r²SCAN+rVV10 with HSE06 band edges predicts that P4/nmm InBi(001) on Fdd2 TiP2S6(110) (remark: this method failed a lab check: a barrier's change between two metals on one substrate) has an n-type Schottky barrier height of 0.57 eV and a p-type Schottky barrier height of 1.75 eV.